compound, case, method, remark, 0/-1 trap level above the silicon valence band edge [eV]
N on Si's site near the interface of Al2O3 on Si(001), "depth 3.5 Å in the Si, upper (001) face against Al₂O₃, interface 1", hybrid DFT (HSE06), one site in one model; this method missed its lab check, 0.82